First-principles data

* La₂Be₂GeSi (space group P6₃mc): PBEsol, quasi-harmonic to first order direction-averaged linear CTE at room temperature from PBEsol 9.0 ×10⁻⁶ K⁻¹, PBEsol mean coefficient of linear thermal expansion (CLTE) between 300 and 1000 K 10.1 ×10⁻⁶ K⁻¹, average Grüneisen parameter at room temperature (PBEsol) 1.17, thermal pressure coefficient αK_T at room temperature (PBEsol) 2.17 MPa/K, coefficient of linear thermal expansion parallel to the a axis at room temperature calculated with PBEsol 8 ×10⁻⁶ K⁻¹, CTE along b at room temperature (PBEsol) 8 ×10⁻⁶ K⁻¹